crystal	symmetry	method	volume [Å³ per atom]
CsRbKSb	F-43m, cubic	PET-OMat-S+D3(BJ) (machine-learned potential)	41.3
V8Ir	I4/mmm, tetragonal	DFT-PBEsol	13.0
KYIn2I5Cl	P1, triclinic	DFT-HSE06	45.7
ZnGaAlSeS2Te	P1, triclinic	PET-OMat-S+D3(BJ) (machine-learned potential)	23.7